Within r2SCAN+rVV10, C18H24N6O6S2 [P-1] is found to have an elastic constant (C11) of 19.7 GPa, an elastic constant (C12) of 17.8 GPa, an elastic constant (C13) of 11.5 GPa, an elastic constant (C22) of 29.0 GPa, an elastic constant (C23) of 12.8 GPa and an elastic constant (C33) of 31.8 GPa.
Within r2SCAN+U, LaFe2SnO6 [P1] is found to have an elastic constant (C44) of 45.8 GPa, an elastic constant (C55) of 53.2 GPa, an elastic constant (C66) of 68.9 GPa, an elastic constant (C14) of 2.6 GPa, an elastic constant (C15) of 14.7 GPa and an elastic constant (C16) of 4.5 GPa.
Within r2SCAN+rVV10, Na2C6O4Br2·4H2O [P-1] is found to have an elastic constant (C24) of -0.6 GPa, an elastic constant (C25) of -0.1 GPa, an elastic constant (C26) of -4.5 GPa, an elastic constant (C34) of -4.0 GPa, an elastic constant (C35) of -14.9 GPa and an elastic constant (C36) of -2.5 GPa.
La8Ir2Pt3 [C2/m] was studied in DFT (r2SCAN), where its elastic constant (C11) equals 69.5 GPa, its elastic constant (C12) equals 29.7 GPa, its elastic constant (C13) equals 23.3 GPa, its elastic constant (C22) equals 65.3 GPa, its elastic constant (C23) equals 22.8 GPa and its elastic constant (C33) equals 37.2 GPa.
Within r2SCAN+U, BaCaNiF6 [P-31c] is found to have an elastic constant (C11) of 91.2 GPa, an elastic constant (C12) of 54.2 GPa, an elastic constant (C13) of 49.6 GPa, an elastic constant (C33) of 66.7 GPa, an elastic constant (C44) of 31.9 GPa and an elastic constant (C15) of 9.9 GPa.
Within r2SCAN+rVV10, IrSbSe4 [C2/m] is found to have an elastic constant (C46) of -16.7 GPa.
Within DFT (r2SCAN), Ca7Sn2GeN2 [Cmmm] is found to have an elastic constant (C44) of 41.3 GPa, an elastic constant (C55) of 46.1 GPa and an elastic constant (C66) of 47.1 GPa.
Within DFT (r2SCAN), wolframite-type MgMoO4 (remark: elastically unstable) is found to have an elastic constant (C11) of 226 GPa, an elastic constant (C12) of 95.9 GPa, an elastic constant (C13) of 102 GPa, an elastic constant (C22) of 208 GPa, an elastic constant (C23) of 89.3 GPa and an elastic constant (C33) of 282 GPa.
Within r2SCAN+U, Fe2Ti3W(PO4)6 [P1] is found to have an elastic constant (C24) of -0.1 GPa, an elastic constant (C25) of -4.0 GPa, an elastic constant (C26) of -20.4 GPa, an elastic constant (C34) of -15.1 GPa, an elastic constant (C35) of -10.4 GPa and an elastic constant (C36) of -8.7 GPa.
Within DFT (r2SCAN), Au5In [R32] is found to have an elastic constant (C11) of 168 GPa, an elastic constant (C12) of 136 GPa, an elastic constant (C13) of 117 GPa, an elastic constant (C33) of 166 GPa, an elastic constant (C44) of 17.1 GPa and an elastic constant (C14) of 0.4 GPa.
Sb3SeS3 [P-1] was studied in r2SCAN+rVV10, where its elastic constant (C24) equals -4.4 GPa, its elastic constant (C25) equals -1.6 GPa, its elastic constant (C26) equals 3.2 GPa, its elastic constant (C34) equals -3.0 GPa, its elastic constant (C35) equals -2.2 GPa and its elastic constant (C36) equals 5.1 GPa.
Within DFT (r2SCAN), SrTa2Nb2O6 [P4/mmm] is found to have an elastic constant (C11) of 501 GPa, an elastic constant (C12) of 106 GPa, an elastic constant (C13) of 110 GPa, an elastic constant (C33) of 338 GPa, an elastic constant (C44) of 93.6 GPa and an elastic constant (C66) of 125 GPa.
Within DFT (r2SCAN), Ir2Zn [Cm] is found to have an elastic constant (C11) of 449 GPa, an elastic constant (C12) of 168 GPa, an elastic constant (C13) of 221 GPa, an elastic constant (C22) of 485 GPa, an elastic constant (C23) of 169 GPa and an elastic constant (C33) of 413 GPa.
Ti5NbNi4 [P4/mmm] was studied in DFT (r2SCAN), where its elastic constant (C11) equals 228 GPa, its elastic constant (C12) equals 120 GPa, its elastic constant (C13) equals 132 GPa, its elastic constant (C33) equals 205 GPa, its elastic constant (C44) equals 54.0 GPa and its elastic constant (C66) equals 39.3 GPa.
BaLu2Se4 [Pnma] was studied in r2SCAN+rVV10, where its elastic constant (C44) equals 40.3 GPa, its elastic constant (C55) equals 28.7 GPa and its elastic constant (C66) equals 34.0 GPa.
YAlTe3 [Ama2] was studied in r2SCAN+rVV10 (remark: elastically unstable), where its elastic constant (C44) equals -5.3 GPa, its elastic constant (C55) equals 18.3 GPa and its elastic constant (C66) equals 10.5 GPa.
Within DFT (r2SCAN), Ba2TaO3N [Immm] is found to have an elastic constant (C11) of 258 GPa, an elastic constant (C12) of 72.1 GPa, an elastic constant (C13) of 69.5 GPa, an elastic constant (C22) of 280 GPa, an elastic constant (C23) of 58.8 GPa and an elastic constant (C33) of 188 GPa.
Y2FeIr2 [Immm] was studied in DFT (r2SCAN), where its elastic constant (C11) equals 200 GPa, its elastic constant (C12) equals 128 GPa, its elastic constant (C13) equals 90.8 GPa, its elastic constant (C22) equals 214 GPa, its elastic constant (C23) equals 82.6 GPa and its elastic constant (C33) equals 198 GPa.
Pt9Sn2Sb [P4/mmm] was studied in DFT (r2SCAN), where its elastic constant (C11) equals 281 GPa, its elastic constant (C12) equals 184 GPa, its elastic constant (C13) equals 188 GPa, its elastic constant (C33) equals 279 GPa, its elastic constant (C44) equals 58.9 GPa and its elastic constant (C66) equals 51.8 GPa.
Within DFT (r2SCAN), Pb3Zr2TiO9 [Cm] is found to have an elastic constant (C11) of 158 GPa, an elastic constant (C12) of 63.3 GPa, an elastic constant (C13) of 101 GPa, an elastic constant (C22) of 229 GPa, an elastic constant (C23) of 98.1 GPa and an elastic constant (C33) of 206 GPa.
In3SbO7 [Cmcm] was studied in DFT (r2SCAN), where its elastic constant (C11) equals 246 GPa, its elastic constant (C12) equals 104 GPa, its elastic constant (C13) equals 156 GPa, its elastic constant (C22) equals 332 GPa, its elastic constant (C23) equals 112 GPa and its elastic constant (C33) equals 323 GPa.
Within DFT (r2SCAN), Ca3MoO6 [P21/c] is found to have an elastic constant (C44) of 72.7 GPa, an elastic constant (C55) of 59.9 GPa, an elastic constant (C66) of 70.5 GPa, an elastic constant (C15) of 0.2 GPa, an elastic constant (C25) of -17.3 GPa and an elastic constant (C35) of 20.5 GPa.
HfFeP [Pnma] was studied in DFT (r2SCAN), where its elastic constant (C44) equals 124 GPa, its elastic constant (C55) equals 105 GPa and its elastic constant (C66) equals 154 GPa.
Within DFT (r2SCAN), La3Mg3Ga8 [Immm] is found to have an elastic constant (C44) of 40.9 GPa, an elastic constant (C55) of 51.7 GPa and an elastic constant (C66) of 63.0 GPa.
Within DFT (r2SCAN), BaCuAuP [P4/nmm] is found to have an elastic constant (C11) of 116 GPa, an elastic constant (C12) of 38.3 GPa, an elastic constant (C13) of 44.0 GPa, an elastic constant (C33) of 95.3 GPa, an elastic constant (C44) of 15.1 GPa and an elastic constant (C66) of 40.3 GPa.
Ru2Al9 [P21/c] was studied in DFT (r2SCAN), where its elastic constant (C46) equals -4.9 GPa.
Within DFT (r2SCAN), BaMg2ZnGa [I4mm] is found to have an elastic constant (C11) of 79.2 GPa, an elastic constant (C12) of 10.4 GPa, an elastic constant (C13) of 28.2 GPa, an elastic constant (C33) of 51.5 GPa, an elastic constant (C44) of 25.9 GPa and an elastic constant (C66) of 21.1 GPa.
Mn2Ti3Sn(PO4)6 [R3] was studied in r2SCAN+U, where its elastic constant (C11) equals 235 GPa, its elastic constant (C12) equals 111 GPa, its elastic constant (C13) equals 93.3 GPa, its elastic constant (C33) equals 189 GPa, its elastic constant (C44) equals 52.5 GPa and its elastic constant (C14) equals -3.2 GPa.
Within DFT (r2SCAN), ordered Ta0.5Nb0.5Rh [P4/mmm] is found to have an elastic constant (C11) of 391 GPa, an elastic constant (C12) of 145 GPa, an elastic constant (C13) of 184 GPa, an elastic constant (C33) of 405 GPa, an elastic constant (C44) of 111 GPa and an elastic constant (C66) of 30.7 GPa.
Within r2SCAN+U, PbFe(BO3)2 [R-3] is found to have an elastic constant (C11) of 280 GPa, an elastic constant (C12) of 103 GPa, an elastic constant (C13) of 88.9 GPa, an elastic constant (C33) of 154 GPa, an elastic constant (C44) of 57.9 GPa and an elastic constant (C14) of 18.4 GPa.
SrLaNi2Sb2 [P-3m1] was studied in DFT (r2SCAN), where its elastic constant (C11) equals 131 GPa, its elastic constant (C12) equals 78.2 GPa, its elastic constant (C13) equals 38.6 GPa, its elastic constant (C33) equals 97.3 GPa, its elastic constant (C44) equals 35.6 GPa and its elastic constant (C14) equals -3.2 GPa.
Within DFT (r2SCAN), Sc2HfZn [P4/mmm] is found to have an elastic constant (C11) of 138 GPa, an elastic constant (C12) of 39.6 GPa, an elastic constant (C13) of 63.0 GPa, an elastic constant (C33) of 115 GPa, an elastic constant (C44) of 73.1 GPa and an elastic constant (C66) of 40.7 GPa.